DFT results

hexagonal BaAu2 (space group P6/mmm) was studied in DFT (r2SCAN) (remark: doubtful), where its Fermi velocity averaged over the Fermi surface equals 6.617 10⁵ m/s. Within HSEsol+SOC, HfPt2Zn (space group P4/mmm) (remark: doubtful) is found to have a Fermi velocity averaged over the Fermi surface of 6.993 10⁵ m/s. tetragonal Ba2LiCu (space group P4/mmm) was studied in r²SCAN+D3(BJ) (remark: doubtful), where its Fermi velocity averaged over the Fermi surface equals 3.547 10⁵ m/s. W3Mo (space group Fm-3m) was studied in r²SCAN+SOC, where its Fermi velocity averaged over the Fermi surface equals 5.894 10⁵ m/s. Within DFT (r2SCAN), tetragonal CuAu2Zn (space group P4/mmm) (remark: doubtful) is found to have a Fermi velocity averaged over the Fermi surface of 9.968 10⁵ m/s. Within HISS+SOC, tetragonal MgAg2Zn (space group P4/mmm) (remark: doubtful) is found to have a Fermi velocity averaged over the Fermi surface of 14.91 10⁵ m/s. Within hybrid DFT (HSE06), tetragonal WAgGa2 (space group P4/mmm) (remark: doubtful) is found to have a Fermi velocity averaged over the Fermi surface of 7.472 10⁵ m/s. Within OFR2, α-Ta2C (space group P-3m1) (+1.2% shear strain between [11-20] and [1-100]) (remark: doubtful) is found to have a Fermi velocity averaged over the Fermi surface of 4.202 10⁵ m/s. tetragonal CdNbNi2 (space group P4/mmm) (keeping the CdNbPt2 lattice) was studied in vdW-DF-C09 (remark: doubtful), where its Fermi velocity averaged over the Fermi surface equals 3.660 10⁵ m/s. Within rev-vdW-DF2, InBi (space group P4/nmm) (+2.4% biaxial strain in the (001) plane, other dimensions held) is found to have a Fermi velocity averaged over the Fermi surface of 5.976 10⁵ m/s, a strain energy E_s of 9.895 meV per atom and an average in-plane normal stress (+ tensile, − compressive) of 1.938 GPa. Within DFT (PBEsol), tetragonal Ti2InSi (space group P4/mmm) (remark: doubtful) is found to have a Fermi velocity averaged over the Fermi surface of 3.365 10⁵ m/s. InAu2Sb (space group Pmmm) was studied in DFT (r2SCAN), where its Fermi velocity averaged over the Fermi surface equals 10.63 10⁵ m/s. tetragonal InGaTe2 (space group P4/mmm) (under an applied pressure of 6 GPa) was studied in DFT (PBEsol) (remark: doubtful), where its Fermi velocity averaged over the Fermi surface equals 8.409 10⁵ m/s. Within DFT (PBEsol), TiNbRu2 (space group Fm-3m) is found to have a Fermi velocity averaged over the Fermi surface of 3.173 10⁵ m/s, a G_VRH of 73.79 GPa, a Young's modulus E in the Hill approximation of 201.2 GPa, an elastic constant C11 of 324.7 GPa, an elastic constant C12 of 205.9 GPa and an elastic constant C44 of 85.33 GPa. PtCuAl2 (space group P-6m2) was studied in DFT (LDA) (remark: doubtful), where its Fermi velocity averaged over the Fermi surface equals 6.878 10⁵ m/s. L12 Cu3Pt was studied in DFT (LDA) (remark: doubtful), where its Fermi velocity averaged over the Fermi surface equals 5.334 10⁵ m/s.